gas-phase ligand exchange between SiF₄ and SiH₃N(CH₃)₂ to form SiF₃N(CH₃)₂ and SiH₃F was studied in transition-state theory with Eckart tunneling on ωB97M-V//ωB97X-D3(BJ) (remark: not checked against measurements), where its log10 P_rxn (per collision, T = 100 °C, high-pressure limit) equals -10.9, its log10 P_rxn (per collision, T = 200 °C, high-pressure limit) equals -9.9, its log10 P_rxn (per collision, T = 300 °C, high-pressure limit) equals -9.2 and its log10 P_rxn (per collision, T = 400 °C, high-pressure limit) equals -8.7.
The reaction OH* + Hhfac → hfac* + H2O (Hhfac = hexafluoroacetylacetone (enol)) on a-HfO₂ slab with 6.7 surface OH per nm² (surface cell area 1.19 nm², p = 10 Pa) was studied in transition-state theory on ωB97M-V//r2SCAN+rVV10 (remark: r2SCAN+rVV10 missed its lab check on sticking probabilities; one patch of a glass that a learned potential made; with estimated vibrations), where its log10 of the reactive sticking probability at 250 °C equals 0.0.
the gas-phase reaction SiCl3(CH2CH2CH3) + Si(OH)(NH2)3 → Si(NH2)3(OSiCl2(CH2CH2CH3)) + HCl (second reactant: a molecular model of a silanol on nitride; surface modeled: silicon nitride) was studied in transition-state theory with Eckart tunneling on ωB97M-V//ωB97X-D3(BJ) (remark: not checked against measurements; part of the path wasn't followed, so the barrier may be higher), where its log10 P_rxn (per collision, T = 100 °C, high-pressure limit) equals -12.0, its log10 P_rxn (per collision, T = 200 °C, high-pressure limit) equals -11.0, its log10 P_rxn (per collision, T = 300 °C, high-pressure limit) equals -10.3 and its log10 P_rxn (per collision, T = 400 °C, high-pressure limit) equals -9.8.
Within transition-state theory with Eckart tunneling on ωB97M-V//ωB97X-D3(BJ), the insertion reaction TiBr₄ + SiCl₂ → Ti(SiBrCl₂)Br₃ in the gas phase (remark: this method missed its lab check on rates; part of the path wasn't followed, so the barrier may be higher; may be far slower at low pressure) is found to have a log10 P_rxn (per collision, T = 100 °C, high-pressure limit) of -9.1, a log10 P_rxn (per collision, T = 200 °C, high-pressure limit) of -8.2, a log10 P_rxn (per collision, T = 300 °C, high-pressure limit) of -7.7 and a log10 P_rxn (per collision, T = 400 °C, high-pressure limit) of -7.2.
The reaction N-H* + Hf(OiPr)4 → N-Hf(OiPr)3* + iPrOH (Hf(OiPr)4 = tetraisopropoxohafnium) at a full inhibitor layer of acetylacetone (enol) (bound by Hacac + NH2* → C5H7O2* + NH3; 3.4 per nm²) on amorphous Si3N4 with 4.3 NH2 and 4.3 NH per nm² (1.16 nm² cell, gas at 10 Pa) was studied in transition-state theory on ωB97M-V//r2SCAN+rVV10 (remark: not checked against measurements; from a constrained structure, not a true saddle; its edge-sharing tetrahedra may be unusually reactive; one patch of a glass that a learned potential made; the slab has a lower form; with estimated vibrations), where its log10 of the reactive sticking probability at 250 °C equals -47.4.
Within transition-state theory on rev-vdW-DF2//r2SCAN+rVV10, the reaction O-H* + Hf(NMe2)4 → O-Hf(NMe2)3* + HNMe2 (Hf(NMe2)4 = tetrakis(dimethylamido)hafnium) at a full inhibitor layer of bis(dimethylamino)dimethylsilane (bound by SiMe2(NMe2)2 + H* → SiC4H12N* + C2H7N; 1.8 per nm²), less one molecule per cell, on a-Al₂O₃ slab with 7.2 surface OH per nm² (surface cell area 1.11 nm², p = 10 Pa) (remark: not checked against measurements; one patch of a glass that a learned potential made; the slab has a lower form; with estimated vibrations) is found to have a log10 of the reactive sticking probability at 250 °C of 0.0.
Within transition-state theory on r2SCAN+rVV10, the reaction Mo(PhEt)2 → C16H19Mo* + H* (by C-H scission, on the surface's metal atoms; Mo(PhEt)2 = bis(ethylbenzene)molybdenum) at a full inhibitor layer of ethanol (bound by EtOH → C2H5O* + ½ H2; 6.7 per nm²) on bare TiN(100) (1.78 nm² cell, gas at 10 Pa) (remark: not checked against measurements; no saddle was found; the products lie above the transition state; with estimated vibrations) is found to have a log10 of the reactive sticking probability at 250 °C of -21.7.
the gas-phase protolysis Ir(acac)(cod) + HCl → Ir(cod)Cl + Hacac (Hacac: acetylacetone (enol), acac: acetylacetonate, cod: 1,5-cyclooctadiene) was studied in transition-state theory with Eckart tunneling on ωB97M-V//ωB97X-D3(BJ) (remark: this method missed its lab check on rates), where its log10 P_rxn (per collision, T = 100 °C, high-pressure limit) equals -8.9, its log10 P_rxn (per collision, T = 200 °C, high-pressure limit) equals -7.9, its log10 P_rxn (per collision, T = 300 °C, high-pressure limit) equals -7.2 and its log10 P_rxn (per collision, T = 400 °C, high-pressure limit) equals -6.7.
the gas-phase silylation Nb(CH3)3Cl2 + SiH4 → Nb(SiH3)(CH3)2Cl2 + CH4 was studied in transition-state theory with Eckart tunneling on ωB97M-V//ωB97X-D3(BJ) (remark: not checked against measurements), where its log10 P_rxn (per collision, T = 100 °C, high-pressure limit) equals -20.3, its log10 P_rxn (per collision, T = 200 °C, high-pressure limit) equals -17.0, its log10 P_rxn (per collision, T = 300 °C, high-pressure limit) equals -14.7 and its log10 P_rxn (per collision, T = 400 °C, high-pressure limit) equals -13.1.
The reaction O-H* + HfCp2Cl2 → O-Hf(C5H5)2Cl* + HCl (HfCp2Cl2 = dichlorobis(cyclopentadienyl)hafnium) on Mo native oxide, modeled as a-MoO₃ with 4.1 OH/nm² (surface cell area 1.46 nm², p = 10 Pa) was studied in transition-state theory on optB88-vdW//r2SCAN+rVV10 (remark: r2SCAN+rVV10 missed its lab check on sticking probabilities; from a constrained structure, not a true saddle; one patch of a glass that a learned potential made; with estimated vibrations), where its log10 of the reactive sticking probability at 250 °C equals 0.0.
the gas-phase reaction Si(CH3)3(OCH3) + cyclo[OSiH2OSiH2OSiH2] → Si(CH3)3(OSiH2OSiH2OSiH2OCH3) (second reactant: a molecular model of a siloxane ring of three Si; surface modeled: silica) was studied in transition-state theory with Eckart tunneling on ωB97M-V//ωB97X-D3(BJ) (remark: not checked against measurements), where its log10 P_rxn (per collision, T = 100 °C, high-pressure limit) equals -20.2, its log10 P_rxn (per collision, T = 200 °C, high-pressure limit) equals -17.4, its log10 P_rxn (per collision, T = 300 °C, high-pressure limit) equals -15.6 and its log10 P_rxn (per collision, T = 400 °C, high-pressure limit) equals -14.2.
Within transition-state theory on optB88-vdW//r2SCAN+rVV10, the reaction [C2H5S]* + MoCl5 → Cl* + [C2H5S]MoCl4 at a full inhibitor layer of ethanethiol (bound by EtSH → C2H5S* + ½ H2; 5.9 per nm²) on bare Mo(110) (1.54 nm² cell, gas at 10 Pa) (remark: not checked against measurements; each molecule is taken to wait as the bound ion; from a constrained structure, not a true saddle; the products lie above the transition state; the top may be a constrained point on the way into the layer; with estimated vibrations) is found to have a log10 of the reactive sticking probability at 400 °C of -0.4.